{"compound": "amorphous In-Ga-Zn oxide (In:Ga:Zn = 5:1:6)", "system": "O atom (of a hydroxyl; neighbours In at 2.23 Å (which has 6 O), In at 2.30 Å (6 O), In at 2.48 Å (6 O); H at 0.974 Å; 0.97 Å from the defect) at interstitial H (charge +1; as a hydroxyl; nearest metals In at 2.6 Å, Zn at 2.7 Å, In at 2.8 Å, In at 2.8 Å and Ga at 2.9 Å)", "method": "HSE06 ΔSCF on r2SCAN geometries", "remark": "a learned potential made the glass; without the cell's charged background, about 0.2 eV higher per unit of positive charge", "ΔBE(O 1s) relative to the O mean in the defect-free film [eV]": 1.49}
{"compound": "m-hafnium(IV) oxide", "system": "point defect Be_Hf, charge 0, atom: O with 1 O at 1.49 Å and 1 Hf at 2.13 Å, 1.9 Å from the defect", "method": "HSE06 ΔSCF on r2SCAN geometries", "remark": "such values missed their lab check; metastable, as the same atoms form a lower defect", "oxygen 1s core-electron binding energy minus its value at the same site in the defect-free lattice [eV]": 1.63, "O 1s BE shift referenced to the mean over O sites in the pristine host [eV]": 1.37}
{"compound": "HfO2/SiO2 on Si(001)", "system": "O atom (bonded to 2 Si at 1.61 to 1.65 Å with an angle of 148°; 2.2 Å from the defect's centre; 1.1 Å into the amorphous SiO2 from the Si/SiO2 interface at the channel's upper face) at an O vacancy (charge 0; 0.1 Å into the amorphous SiO2 from the Si/SiO2 interface at the channel's upper face) in a stack", "method": "PBEsol ΔSCF on HSE06 geometries", "remark": "atoms' shifts narrowly missed their lab check; one small model of the interface", "defect-induced shift in the O 1s binding energy of the same atom [eV]": -0.08, "O 1s initial-state shift referenced to the same atom without the defect [eV]": 0.11, "ΔEB^final(O 1s), screening term only, vs. the same atom without the defect [eV]": -0.19}
{"compound": "orthorhombic Hf0.5Zr0.5O2(100) on amorphous SiO2", "system": "O atom (bonded to 2 Si at 1.69 to 1.70 Å, 1 Hf at 2.52 Å and 1 Zr at 2.79 Å; 2.8 Å from the defect's centre; 0.4 Å into the amorphous SiO2 from the interface) at an O vacancy with added Cl (charge +1; 0.1 Å into the amorphous SiO2 from the interface) in a stack", "method": "r2SCAN ΔSCF on HSE06 geometries", "remark": "atoms' shifts narrowly missed their lab check; one small model of the interface; the alloy is an ordered stand-in", "defect-induced shift in the O 1s binding energy of the same atom [eV]": -0.16}
{"compound": "amorphous indium gallium zinc oxide with an atomic ratio of In:Ga:Zn = 3:2:1", "system": "O atom (of a hydroxyl; neighbours Ga at 1.86 Å (which has 4 O), In at 2.19 Å (6 O); H at 0.995 Å; 1.0 Å from the defect) at interstitial H (charge +1; as a hydroxyl; nearest metals Ga at 2.5 Å, In at 2.7 Å, Zn at 2.8 Å, Ga at 3.1 Å and In at 3.1 Å)", "method": "LAK ΔSCF on r2SCAN geometries", "remark": "a learned potential made the glass; includes a lasting rearrangement of the glass; without the cell's charged background, about 0.2 eV higher per unit of positive charge", "ΔBE(O 1s) relative to the O mean in the defect-free film [eV]": 2.23}
{"compound": "amorphous indium gallium zinc oxide with an atomic ratio of In:Ga:Zn = 2:3:1", "system": "O atom (neighbours Ga at 1.84 Å (which has 4 O), Ga at 1.95 Å (4 O), In at 2.12 Å (6 O); 2.35 Å from the defect) at interstitial H (charge -1; as H on metal; nearest metals Zn at 1.6 Å, Ga at 1.7 Å, Ga at 3.2 Å, Ga at 3.5 Å and Zn at 3.6 Å)", "method": "r2SCAN ΔSCF", "remark": "not checked against measurements; a learned potential made the glass; usually not the lowest form at this charge; without the cell's charged background, about 0.2 eV higher per unit of positive charge", "ΔBE(O 1s) relative to the O mean in the defect-free film [eV]": -0.45}
{"compound": "4H-SiC substrate with its polar faces covered by nitrided SiO2", "system": "O atom (bonded to 1 H at 0.97 Å and 2 Si at 1.77 to 1.80 Å; bonded to the added H; 0.9 Å into the amorphous SiO2 from the interface at the Si face (0001) of 4H-SiC) at interstitial H (charge +1; 1.4 Å into the amorphous SiO2 from the interface at the Si face (0001) of 4H-SiC) in a stack", "method": "PBEsol ΔSCF on HSE06 geometries", "remark": "atoms' shifts narrowly missed their lab check; one small model of the interface", "defect-induced shift in the O 1s binding energy of the same atom [eV]": 3.46, "O 1s initial-state shift referenced to the same atom without the defect [eV]": 3.21, "ΔEB^final(O 1s), screening term only, vs. the same atom without the defect [eV]": 0.25}
{"compound": "amorphous In-Ga-Zn oxide (In:Ga:Zn = 10:1:1)", "system": "O atom (neighbours Ga at 1.88 Å (which has 5 O), Zn at 1.93 Å (4 O), In at 2.13 Å (5 O); 1.88 Å from the defect) at an O vacancy (charge +2; the missing O was bonded to 2 In and 1 Zn; nearest metals Zn at 2.2 Å, In at 2.3 Å, In at 2.9 Å, Ga at 3.0 Å and In at 3.6 Å)", "method": "r2SCAN ΔSCF", "remark": "not checked against measurements; a learned potential made the glass; without the cell's charged background, about 0.2 eV higher per unit of positive charge", "ΔBE(O 1s) relative to the O mean in the defect-free film [eV]": 0.36}
{"compound": "amorphous indium gallium zinc oxide with an atomic ratio of In:Ga:Zn = 1:3:2", "system": "O atom (neighbours Ga at 1.83 Å (which has 4 O), Ga at 1.83 Å (4 O), Zn at 1.92 Å (4 O)), defect-free, quenched sample 8", "method": "LAK ΔSCF on r2SCAN geometries", "remark": "not checked against measurements; a learned potential made the glass", "ΔBE(O 1s) relative to the O mean in the defect-free film [eV]": 0.18}
{"compound": "amorphous indium gallium zinc oxide with an atomic ratio of In:Ga:Zn = 2:1:3", "system": "O atom (of a hydroxyl; neighbours Zn at 2.05 Å (which has 4 O), Zn at 2.13 Å (4 O), In at 2.29 Å (6 O); H at 0.967 Å; 0.97 Å from the defect) at interstitial H (charge -1; as a hydroxyl; nearest metals Zn at 2.5 Å, Zn at 2.6 Å, In at 2.8 Å, Ga at 3.0 Å and In at 3.2 Å)", "method": "HSE06 ΔSCF on r2SCAN geometries", "remark": "a learned potential made the glass; it may ionize in a larger cell; metals trap two of the electrons, and in HSE06 such forms are almost never as stable as charge +1; includes a lasting rearrangement of the glass; without the cell's charged background, about 0.2 eV higher per unit of positive charge", "ΔBE(O 1s) relative to the O mean in the defect-free film [eV]": 1.68}
{"compound": "amorphous Al2O3 on amorphous SiO2", "system": "O atom (bonded to 3 Al at 1.81 to 1.95 Å; 2.0 Å from the defect's centre; 3.0 Å into the amorphous Al2O3 from the interface) at an O vacancy (charge +2; 3.7 Å into the amorphous Al2O3 from the interface) in a stack", "method": "r2SCAN ΔSCF on HSE06 geometries", "remark": "atoms' shifts narrowly missed their lab check; one small model of the interface; includes a wider rearrangement of the stack", "defect-induced shift in the O 1s binding energy of the same atom [eV]": 1.38}
{"compound": "Si(111), with one H on each top Si atom", "system": "O atom (in C3H7O; bonded to C, and to Si of the surface) of reacted acetone (turned into C3H7O (with H from the slab, on Si)), coverage 0.87 per nm²", "method": "PBEsol ΔSCF on r2SCAN+rVV10 geometries", "remark": "not checked against measurements; other products may be lower", "core-level O 1s binding-energy shift (relative to O bonded to C in gaseous acetone) [eV]": -1.72}
{"compound": "m-HfO2(010) with TiN(001) top and bottom electrodes", "system": "O atom (bonded to 3 Hf at 2.08 to 2.16 Å and 1 Ti at 2.23 Å; 2.9 Å from the defect's centre; 2.2 Å into the monoclinic HfO2(010) from the electrode's outer plane) at an O vacancy (2.2 Å into the monoclinic HfO2(010) from the electrode's outer plane) in a stack", "method": "r2SCAN ΔSCF", "remark": "atoms' shifts narrowly missed their lab check; one small model of the interface; the stack has a lower, rebuilt form", "defect-induced shift in the O 1s binding energy of the same atom [eV]": -0.13}
{"compound": "unstrained Si0.75Ge0.25(001) with an overlayer of SiO2", "system": "O atom (bonded to 2 Si at 1.62 to 1.68 Å with an angle of 116°; 3.0 Å from the defect's centre; 0.4 Å into the amorphous SiO2 from the interface) at a Ge dangling bond (backed by two Si and one Ge) (charge 0; spin moment 1 μB; 1.4 Å into the Si0.75Ge0.25 from the interface) in a stack", "method": "HSE06 ΔSCF", "remark": "atoms' shifts narrowly missed their lab check; one small model of the interface; the alloy is an ordered stand-in; the mean of any spin-split line", "O 1s BE shift (reference: mean peak position inside the amorphous SiO2, defect absent) [eV]": -1.40}
{"compound": "ZrO2/SiO2/(001) Si heterostructure", "system": "O atom (bonded to 2 Si at 1.64 to 1.66 Å with an angle of 142°; 3.2 Å from the defect's centre; at the Si/SiO2 interface at the channel's upper face) at interstitial H (charge -1; 2.8 Å into the amorphous SiO2 from the Si/SiO2 interface at the channel's upper face) in a stack", "method": "r2SCAN ΔSCF on HSE06 geometries", "remark": "atoms' shifts narrowly missed their lab check; one small model of the interface; atoms move off their sites", "defect-induced shift in the O 1s binding energy of the same atom [eV]": -0.10}
{"compound": "beta-gallium sesquioxide", "space_group": "C2/m, #12", "system": "Li_Ga-Ti_Ga, charge -1, on the Ga site with 6 O at 1.94 to 2.07 Å, atom: O with 1 Ti at 1.79 Å, 1 Ga at 1.84 Å and 1 Li at 2.21 Å, 1.8 Å from the defect", "method": "HSE06 ΔSCF on r2SCAN geometries", "remark": "such values missed their lab check", "oxygen 1s core-electron binding energy minus its value at the same site in the defect-free lattice [eV]": -0.43, "O 1s BE shift referenced to the mean over O sites in the pristine host [eV]": -0.66}
{"compound": "amorphous indium gallium zinc oxide with an atomic ratio of In:Ga:Zn = 3:1:1", "system": "O atom (neighbours Ga at 1.85 Å (which has 4 O), In at 2.08 Å (6 O), In at 2.14 Å (5 O), In at 2.59 Å (5 O)), defect-free, quenched sample 8", "method": "r2SCAN ΔSCF", "remark": "not checked against measurements; a learned potential made the glass", "ΔBE(O 1s) relative to the O mean in the defect-free film [eV]": 0.66}
{"compound": "clean (100) surface of germanium with p(2×2) ordering of buckled dimers", "system": "O atom (bonded to C; one of 2 alike) of intact adsorbed CoCp(CO)2, coverage 0.78 per nm²", "method": "HSE06 ΔSCF on r2SCAN+rVV10 geometries", "remark": "not checked against measurements; less sure, as electrons probably drifted into a level that the hole pulls down", "core-level O 1s binding-energy shift (relative to O bonded to C in gaseous CoCp(CO)2) [eV]": -0.27}
{"compound": "(100)-oriented orthorhombic Hf0.5Zr0.5O2 on amorphous Al2O3", "system": "added O atom (bonded to 1 O at 1.45 Å and 1 Al at 1.81 Å with an angle of 96°; 4.1 Å into the amorphous Al2O3 from the interface) at interstitial O (charge 0; 4.1 Å into the amorphous Al2O3 from the interface) in a stack", "method": "r2SCAN ΔSCF on HSE06 geometries", "remark": "atoms' shifts narrowly missed their lab check; one small model of the interface; the alloy is an ordered stand-in; a lower structure may be missing; includes this model's interface dipole", "O 1s CLS referenced to the mean line inside the orthorhombic Hf0.5Zr0.5O2 without the defect [eV]": 2.29}
{"compound": "amorphous indium gallium zinc oxide with an atomic ratio of In:Ga:Zn = 1:2:1", "system": "O atom (neighbours Ga at 1.80 Å (which has 4 O), Zn at 1.96 Å (3 O), Ga at 2.07 Å (6 O); 2.69 Å from the defect) at an O vacancy holding two H (charge 0; as two H on metals; the missing O was bonded to 2 Ga and 1 Zn; nearest metals Ga at 1.7 Å, Zn at 2.6 Å, Ga at 2.6 Å, Ga at 3.1 Å and Ga at 3.1 Å)", "method": "HSE06 ΔSCF on r2SCAN geometries", "remark": "not checked against measurements; a learned potential made the glass; includes a lasting rearrangement of the glass", "ΔBE(O 1s) relative to the O mean in the defect-free film [eV]": -0.45}
{"compound": "bare TiO2 anatase (101) surface", "system": "O atom (bonded to Ru, and to Ti of the surface; one of 2 alike) of intact adsorbed RuO4, coverage 0.86 per nm²", "method": "HSE06 ΔSCF on r2SCAN+rVV10 geometries", "remark": "not checked against measurements; less sure, as electrons probably drifted into a level that the hole pulls down", "O 1s BE shift (reference: O attached to Ru in RuO4 vapor) [eV]": -1.13}
{"compound": "C-type scandium sesquioxide", "system": "Mg_Sc-H_i, charge 0, on the Sc site with 6 O at 2.08 to 2.16 Å, atom: O with 3 Sc at 2.05 to 2.13 Å and 1 Mg at 2.09 Å, 2.1 Å from the defect", "method": "HSE06 ΔSCF on r2SCAN geometries", "remark": "such values missed their lab check", "ΔBE(O 1s) vs. defect-free bulk [eV]": -0.30}
{"compound": "amorphous Ga-Zn oxide (Ga:Zn = 5:1)", "system": "O atom (of a hydroxyl; neighbours Ga at 1.92 Å (which has 5 O), Ga at 2.17 Å (5 O); H at 0.970 Å; 0.97 Å from the defect) at interstitial H (charge -1; as a hydroxyl; nearest metals Ga at 2.3 Å, Ga at 2.3 Å, Zn at 3.0 Å, Ga at 3.0 Å and Ga at 3.1 Å)", "method": "HSE06 ΔSCF on r2SCAN geometries", "remark": "a learned potential made the glass; the structure isn't a minimum in HSE06; metals trap two of the electrons; without the cell's charged background, about 0.2 eV higher per unit of positive charge", "ΔBE(O 1s) relative to the O mean in the defect-free film [eV]": -0.14}
{"compound": "4H-carborundum", "system": "O_C-Si_C, 4H polytype, charge 0, on the C site with 4 Si at 1.89 Å, atom: O with 2 Si at 1.67 Å, part of the defect", "method": "HSE06 ΔSCF on r2SCAN geometries", "remark": "such values missed their lab check", "O 1s XPS chemical shift vs. O on the C site (q = +2) [eV]": -2.83}
{"compound": "amorphous InGaZnO4 with an amorphous SiO2 overlayer (model #2)", "system": "O atom (bonded to 1 Zn at 1.91 Å and 2 In at 2.10 to 2.23 Å; 2.7 Å from the defect's centre; 1.5 Å into the amorphous InGaZnO4 from the interface) at Cu on Ga's site with added H (charge 0; spin moment 1 μB; 3.6 Å into the amorphous InGaZnO4 from the interface) in a stack", "method": "HSE06 ΔSCF", "remark": "atoms' shifts narrowly missed their lab check; one small model of the interface; the mean of any spin-split line; a lower structure may be missing", "defect-induced shift in the O 1s binding energy of the same atom [eV]": -0.58}
{"compound": "all-amorphous HfO2-on-In3GaZn2O8 stack", "system": "O atom (bonded to 1 H at 0.98 Å, 1 Zn at 1.99 Å and 1 Hf at 2.12 Å; bonded to the added H; 0.1 Å into the amorphous HfO2 from the interface) at an O vacancy with added 2 H (charge +4; at the interface) in a stack", "method": "HSE06 ΔSCF", "remark": "atoms' shifts narrowly missed their lab check; one small model of the interface; includes a wider rearrangement of the stack; the passivant doesn't stay bonded at the defect", "O 1s BE shift (reference: mean peak position inside the amorphous HfO2, defect absent) [eV]": 2.34}
{"compound": "all-amorphous Al2O3-on-In3GaZn2O8 stack", "system": "O atom (bonded to 1 Zn at 1.88 Å, 1 Ga at 1.92 Å and 1 In at 2.05 Å; 1.7 Å from the defect's centre; 5.9 Å into the amorphous In3GaZn2O8 from the interface) at an O vacancy (charge +2; 6.8 Å into the amorphous In3GaZn2O8 from the interface) in a stack", "method": "HSE06 ΔSCF", "remark": "atoms' shifts narrowly missed their lab check; one small model of the interface; includes a wider rearrangement of the stack; an unsure alignment", "defect-induced shift in the O 1s binding energy of the same atom [eV]": -0.25}
{"compound": "HfO2/Si(001)", "system": "O atom (bonded to 3 Hf at 2.04 to 2.11 Å; 2.5 Å from the defect's centre; 3.8 Å into the amorphous HfO2 from the interface) at an O vacancy (charge +1; spin moment 1 μB; 3.2 Å into the amorphous HfO2 from the interface) in a stack", "method": "HSE06 ΔSCF", "remark": "atoms' shifts narrowly missed their lab check; one small model of the interface; the mean of any spin-split line", "defect-induced shift in the O 1s binding energy of the same atom [eV]": 0.39}
{"compound": "α-aluminum(III) oxide", "space_group": "R-3c, #167", "system": "Ga_Al-Hf_Al, charge +1, atom: O with 2 Al at 1.87 to 1.88 Å, 1 Ga at 2.11 Å and 1 Hf at 2.11 Å, 2.1 Å from the defect", "method": "r2SCAN ΔSCF", "remark": "such values missed their lab check", "ΔBE(O 1s) vs. defect-free bulk [eV]": 0.35, "initial-state O 1s binding-energy shift with respect to the pristine crystal [eV]": 0.73, "final-state contribution to the O 1s core-level shift relative to the perfect crystal [eV]": -0.38}
{"compound": "monoclinic HfO2(001) on amorphous SiO2", "system": "O atom (bonded to 2 Si at 1.75 Å and 1 Hf at 2.19 Å; 4.4 Å from the defect's centre; 0.3 Å into the amorphous SiO2 from the interface) at an O vacancy (charge +2; 1.9 Å into the amorphous SiO2 from the interface) in a stack", "method": "r2SCAN ΔSCF on HSE06 geometries", "remark": "atoms' shifts narrowly missed their lab check; one small model of the interface; includes a wider rearrangement of the stack; includes this model's interface dipole", "O 1s binding energy shift with respect to the average peak position within the monoclinic HfO2 without the defect [eV]": 3.15}
{"compound": "a-Ga-Zn-O (cation ratio Ga:Zn = 1:2)", "system": "O atom (neighbours Zn at 1.80 Å (which has 3 O), Ga at 1.89 Å (4 O), Zn at 1.99 Å (5 O), Zn at 2.16 Å (4 O); 3.59 Å from the defect) at an O vacancy (charge +2; the missing O was bonded to 1 Ga and 3 Zn; nearest metals Zn at 2.5 Å, Zn at 2.7 Å, Zn at 2.8 Å, Zn at 2.9 Å and Ga at 3.0 Å)", "method": "HSE06 ΔSCF on r2SCAN geometries", "remark": "not checked against measurements; a learned potential made the glass; includes a lasting rearrangement of the glass; without the cell's charged background, about 0.2 eV higher per unit of positive charge", "ΔBE(O 1s) relative to the O mean in the defect-free film [eV]": -0.01}
{"compound": "all-amorphous Al2O3-on-InGaZnO4 stack", "system": "O atom (bonded to 3 Al at 1.82 to 2.13 Å and 1 In at 2.13 Å; bonded to the added In; 4.0 Å into the amorphous Al2O3 from the interface) at In on Al's site (charge 0; 5.1 Å into the amorphous Al2O3 from the interface) in a stack", "method": "HSE06 ΔSCF", "remark": "atoms' shifts narrowly missed their lab check; one small model of the interface", "defect-induced shift in the O 1s binding energy of the same atom [eV]": 0.40}